Computed values

In2SbBi (P2_1/m), under biaxial strain of +0.8% in the (001) plane / PBE / average volume per atom 31.3 Å³ per atom